At the DFT-PBEsol level, CsRbFeH4 [I-4m2] shows a calculated band-gap energy of 0.0 eV.
At the DFT-HSE06 level, a substitutional tantalum impurity at the scandium site in Sc$_{2}$Si$_{3}$ [Fdd2] (1 in 12) shows a substitution energy E$_{sub}$ of 1.0 eV.
At the DFT-r2SCAN level, Na5Co2S4Br [I4mm] shows a calculated max. energy gap near E$_{F}$ of 1.611 eV and a calculated occupied-unoccupied gap of 1.611 eV.
At the EAM (force field) level, MoCoNi$_{2}$ [Cmcm] (remark: doubtful: it relaxed to a cell whose proportions differ from the given one's by over 8%) shows a lowest Γ-point phonon frequency excluding acoustic modes (imaginary reported as negative) of 95.22 cm^-1.